First-principles data

We ran the study of adsorption in HSE06 (starting from r²SCAN's structures) on the (0001) surface of Ag2MnTeO6 (P-31c) (slab: large) and found that its HSE06 adsorption energy of CO is -0.73 eV.
When the (103) surface of KBaHgSeSF (Pmmn) is calculated with r²SCAN+rVV10, the specific surface energy is 0.29 J m⁻².
We ran r²SCAN on rhombohedral ZnBeTe2 (R3m) and found that its E_f is -0.49 eV per atom.
When rhombohedral KBa7Bi3Te3(02-21) (R3) is calculated with r²SCAN+rVV10, the specific surface energy is 0.57 J m⁻².
When monoclinic CsPb10ScHfO24 (Cm) is calculated with r²SCAN+rVV10, the bulk modulus is 81 GPa.
When Y2Cu2O2(OH)SeS (P-3m1) is calculated with r²SCAN+D4, the E_f is -2.08 eV per atom.
We ran r²SCAN on monoclinic Pd4Ga3Sb (P2_1) and found that its E_f is -0.50 eV per atom.
We ran r²SCAN on 6H-gallium(III) arsenide(11-21) and found that its specific surface energy is 0.79 J m⁻². In experiments on GaAs (zinc-blende, F-43m), the surface energy is 0.86 J/m² ((110) face).